Simulation summary

Mobile holes (h⁺) in AgIn₅Te₈ (No. 111) was studied in r2SCAN + spin-orbit coupling (remark: The undoped crystal's own electrons and holes change the coefficient by 10 μV/K or more up to 10¹⁸ per cm³ at 600 K and up to 10¹⁹ at 900 K, and the second set's often at heavier doping and lower temperature too. Those values, of which some even have their sign reversed, hang on the gap, and on giving electrons and holes the same relaxation time. r2SCAN usually makes a gap too narrow. HSE06 gives these bands a gap of 0.90 eV), where its Seebeck coefficient at 900 K (doping 1e+18 per cm³) equals -128 μV/K, its Seebeck coefficient at 900 K (doping 1e+19 per cm³) equals 436 μV/K, its Seebeck coefficient at 900 K (doping 1e+20 per cm³) equals 315 μV/K and its Seebeck coefficient at 900 K (doping 1e+21 per cm³) equals 130 μV/K.

CuB2S4O16 (P-1) was studied in r²SCAN, where its highest phonon frequency equals 1415 cm-1, its highest longitudinal phonon frequency at gamma equals 1413 cm-1, its mean phonon frequency equals 583 cm-1, its Debye temperature of the mean phonon frequency equals 1118 K, its widest phonon gap equals 118 cm-1 and its zero point energy equals 108.4 meV/atom.